compound  symmetry  case  theory  result
GeIrMgRu  #216  Sn_Mg, 1/8 substitution  r2SCAN  lattice constant a 6.084 Å; mean distance from the doped site to its 8 nearest neighbours 2.628 Å; change in volume per atom 1.365 %
CoGaRuTa  #216  -  r2SCAN  lattice constant a 6.060 Å
Pt₈Rh  #139  -  r2SCAN  lattice constant a 8.328 Å; lattice constant c 3.924 Å
Ba₂GaSn₆  #225  -  r2SCAN  lattice constant a 10.40 Å
LaPo₄Y₃  #221  Sb_Po (next to 2 La and 4 Y), 1/16 substitution  r2SCAN  lattice constant a 6.421 Å; mean distance from the doped site to its 6 nearest neighbours 3.047 Å; change in volume per atom -0.186 %
Al₃Ca₄Si  #25  Ga_Si, 1/4 substitution  r2SCAN  lattice constant a 4.313 Å; lattice constant b 4.449 Å; lattice constant c 11.41 Å; mean distance from the doped site to its 2 nearest neighbours 2.616 Å; change in volume per atom 0.868 %
Ga3Al3N5P  Pm  -  r2SCAN  lattice constant a 5.622 Å; lattice constant b 3.258 Å; lattice constant c 8.004 Å
GaGeMn  #129  Co_Ge, 1/8 substitution  PBEsol  lattice constant a 3.845 Å; lattice constant c 5.797 Å; mean distance from the doped site to its 9 nearest neighbours 2.474 Å; change in volume per atom -0.967 %